Calculated properties

NaGeI3 in R3m
functional: r2SCAN
ΔHf: -0.8 eV per atom

ScLuO3 in P3m1, under biaxial strain of +1.2% in the (0001) plane
functional: SevenNet-0 (machine-learned potential)
mean atomic volume: 12 Å³/atom

SiGe in Imm2
functional: GFN1-xTB (tight binding)
mean atomic volume: 23 Å³/atom

Ru5Mo in P-3m1, lattice fixed to that of Ru5Co
functional: WC
DOS near EF (about ±0.4 eV): 0.841 states/eV per atom

InTe in P-6m2
functional: r2SCAN+D3(BJ)
remark: doubtful: it includes the strain energy of another functional's geometry
relative energy E_rel (reference: C2/m structure): -43.62 meV atom⁻¹

ordered Hf0.5Ti0.5N in P4/mmm
functional: PBEsol
DOS near EF (about ±0.2 eV): 0.394 states/eV per atom
Fermi velocity averaged over the Fermi surface: 7.622 10⁵ m/s
isotropic shear modulus μ (Hill approximation): 179.5 GPa
VRH-averaged elastic modulus E: 445.2 GPa
C11: 518.2 GPa
C12: 213.6 GPa

NbSnSe2Te2 in P2/m, under biaxial strain of -1.5% in the (001) plane
functional: r2SCAN
DOS near EF (about ±0.2 eV): 0.393 states/eV per atom

IrNi3 in Pmm2
functional: PBEsol
frequency of the lowest Γ-point optical mode (negative values denote imaginary frequencies): 128.7 cm⁻¹

Pb3Ti2SiO9 in P4/mmm
functional: PBE0
calculated VBM–CBM gap: 3.0 eV

CdNiSeTe in R3m
functional: LDA
remark: doubtful: it includes the strain energy of another functional's geometry
ΔHf: -0.1 eV per atom

SrZrPt4 in F-43m, under biaxial strain of +1.5% in the (110) plane
functional: PBEsol
mass per unit volume: 14.39 g/cm³
average nearest-neighbor distance ⟨dNN⟩: 2.795 Å
shortest center-to-vertex distance in the Pt coordination polyhedron: 2.639 Å
first-shell Pt bond distance (max.): 2.732 Å
strain component in the direction normal to (110): -1.482 %

PbGeC2 in P-4m2, under uniaxial strain of +1% in the [110] direction
functional: PBEsol
mean atomic volume: 15 Å³/atom

YAlO3 in Cm
functional: PBEsol
conduction-band effective mass: 0.40 m₀

Co3Pd in P-6m2
functional: PBEsol
lattice constant a: 2.570 Å
c-axis length: 8.175 Å
mass per unit volume: 10.06 g/cm³
average nearest-neighbor distance ⟨dNN⟩: 2.464 Å

WRuIr2O8 in Cmmm, under biaxial strain of +1% in the (010) plane
functional: PBE
mean atomic volume: 11 Å³/atom

Na3Zr3In2C2 in P-4m2
functional: MACE-MPA-0 (machine-learned potential)
ΔHf: 0.1 eV per atom

Pb2ZrTaO6 in P4/mmm
functional: AM05
mean atomic volume: 14 Å³/atom

InGaN2 in Cm, +3% uniaxial strain along [001], other dimensions held
functional: PBEsol
harmonic average of the effective mass of holes over crystal directions: 0.147 m₀
strain energy: 10.19 meV atom⁻¹
uniaxial normal stress (compression negative): 8.308 GPa

BaH2 in P63/mmc
functional: PBEsol
frequency of the lowest Γ-point optical mode (negative values denote imaginary frequencies): 80.24 cm⁻¹
mean electronic dielectric constant ε∞: 5.489

ordered Mn3Sn0.5Ge0.5 in P4/mmm
functional: PBE
remark: not the ground state
magnetic moment: 1.6 Bohr magnetons per atom

V3Sb2 in R-3m
functional: PBEsol
ΔHf: -0.1 eV per atom

Y2ScTaO7 in Cmmm
functional: PBE
remark: without LO-TO splitting
top zone-centre optical mode: 783 cm⁻¹

TiZr2Al in R-3m, +1.6% uniaxial strain along [11-20], other dimensions held
functional: PBE
magnetic moment: 0.0 Bohr magnetons per atom

BaAl2SnO6 in R32
functional: SevenNet-0 (machine-learned potential)
mean atomic volume: 11 Å³/atom

Ti2CN in Cmmm
functional: PBEsol
DOS near EF (about ±0.4 eV): 0.307 states/eV per atom

CuAu-ordered GaAs0.5Sb0.5
functional: PBEsol
mass per unit volume: 5.451 g/cm³
average nearest-neighbor distance ⟨dNN⟩: 2.524 Å
lattice constant a: 4.169 Å
c-axis length: 5.892 Å
mean distance between the gallium site and the 4 closest atoms: 2.554 Å

Cs2LiBiBr6 in P4/mmm
functional: LDA
calculated direct band gap: 0.587 eV

Fe2CoNi in P4/mmm, under uniaxial strain of -0.5% in the [001] direction
functional: LAK
calculated VBM–CBM gap: 0.0 eV

ordered SnS0.5Se0.5, two-dimensional crystal
functional: HSE03
remark: doubtful: the k-points may have missed a band edge, or a crossing of bands
calculated VBM–CBM gap: 1.3 eV

ordered Fe3Ge0.5Si0.5 in P4/mmm, under biaxial strain of -1% in the (001) plane
functional: PW91
magnetic moment: 1.6 Bohr magnetons per atom

CuZnO2 in P-4m2
functional: r2SCAN+rVV10
mean atomic volume: 11 Å³/atom

Ga2AlN3 in P3m1
functional: r2SCAN+D3(BJ)
harmonic average of the effective mass of holes over crystal directions: 0.491 m₀